First-principles data

(001)-oriented BaPtGe surface (P2<sub>1</sub>3), 13.5 Å thick film; DFT-r2SCAN; average nearest-neighbour interatomic distance 2.652 Å; z<sub>max</sub> − z<sub>min</sub> of the slab's atomic positions 12.06 Å; smallest interatomic separation 2.383 Å
(11-20)-oriented SrAu<sub>3</sub> surface (R-3m), 7.0 Å thick film; AM05; surface energy σ 1.02 J m⁻²